compound, symmetry, system, method, result
GaSc2Y2N5, Cm, -, PET-OMat-S (machine-learned potential), lowest ω_opt(Γ) (< 0 if imaginary) -172.9 cm⁻¹
wurtzite InSb, P63mc, -, revPBE+D3(BJ), lowest ω_opt(Γ) (< 0 if imaginary) 20.71 cm⁻¹
tetradymite-type Sb2SeTe2, R-3m, "+3.6% uniaxial deformation along [0001], cell otherwise fixed", PET-MAD-S 1.6+D3(BJ) (machine-learned potential), lowest ω_opt(Γ) (< 0 if imaginary) 42.29 cm⁻¹
In2PAs, P-4m2, +3% uniaxial strain parallel to [001], PBEsol, lowest ω_opt(Γ) (< 0 if imaginary) 59.35 cm⁻¹
cubic ZrN, -, "biaxial ε∥ = -1.5%, (001) plane", PBEsol, lowest ω_opt(Γ) (< 0 if imaginary) 484.2 cm⁻¹
SiGe, Pmma, at 6 gigapascals, PBE, lowest ω_opt(Γ) (< 0 if imaginary) 87.02 cm⁻¹
MgZn3S4, Pmm2, -, PBE, "lowest ω_opt(Γ) (< 0 if imaginary) 73.52 cm⁻¹; orientationally averaged electronic relative permittivity εr,∞ 5.381; long-wavelength index of refraction (isotropic average) 2.320"
MgSnO3, R3m, -2% biaxial strain in the (0001) plane, rev-vdW-DF2, lowest ω_opt(Γ) (< 0 if imaginary) 28.58 cm⁻¹
2H-AlCuO2, P63/mmc, -, PET-MAD-S 1.6 (machine-learned potential), lowest ω_opt(Γ) (< 0 if imaginary) 84.34 cm⁻¹
HfSi3C4, R3m, at the lattice parameters of TiSi3C4, PBEsol, lowest ω_opt(Γ) (< 0 if imaginary) 11.87 cm⁻¹
BiLiF4, R-3m, -, PBE+D3, lowest ω_opt(Γ) (< 0 if imaginary) -195.3 cm⁻¹
AlPb2NbO6, Pmm2, -, SevenNet-l3i5 (machine-learned potential), lowest ω_opt(Γ) (< 0 if imaginary) -35.03 cm⁻¹
ZrGeO4, Cmmm, at 6 gigapascals, PBEsol, "lowest ω_opt(Γ) (< 0 if imaginary) 97.05 cm⁻¹; orientationally averaged electronic relative permittivity εr,∞ 4.864"
Mn2CoPtNi12, I4/mmm, -, PET-OMat-S (machine-learned potential), lowest ω_opt(Γ) (< 0 if imaginary) 111.5 cm⁻¹
Al4TeSeS2, P3m1, at 3 gigapascals, PET-OMAD-S+D3(BJ) (machine-learned potential), lowest ω_opt(Γ) (< 0 if imaginary) 30.98 cm⁻¹
Mg2CdZnO4, P3m1, -, PET-OMat-S (machine-learned potential), lowest ω_opt(Γ) (< 0 if imaginary) 59.79 cm⁻¹